First-principles data

3C-SiC, arsenic-for-carbon substitution, q = +1 by HSE06 (partly with r²SCAN force constants) + T-matrix (remark: not checked against measurements; the defect's scattering is probably a little low; a weak resonance can come from the cell's size) -> phonon frequency at the scattering resonance 5.4 THz
C [Fd-3m], substitutional gold dopant, uncharged, 3 unpaired e⁻ by PBEsol (partly with r²SCAN force constants) + T-matrix (remark: not checked against measurements; leaves out scattering by the defect's spin or reorientation; from a small supercell, whose images affect the defect strongly) -> phonon frequency at the scattering resonance 4.5 THz